Computed values

Compound & Case & Method & Remark & N_broken (back bonds, per cell) \\
\hline
initially bare Si(111), with adatoms and rest atoms (2×2), after adsorbing 10.4 Br per nm² & 1.53 nm² cell & r2SCAN+rVV10 & a rebuilt layer, which a real surface needn't reach & 10 \\
F-modified monoclinic ZrO2(001) carrying 7.5 bridging F per nm², after each of 0.9 O per nm² was replaced by 2 F & 1.07 nm² supercell & r2SCAN+rVV10 & a rebuilt layer, which a real surface needn't reach & 2 \\
diamond(100) slab with Cl surface coverage of 2.0 atoms per square nanometre, built from the bare (2×1) surface with symmetric dimers & 1.01 nm² supercell & r2SCAN+rVV10 & r2SCAN+rVV10's magnetism here may be an artefact & 0 \\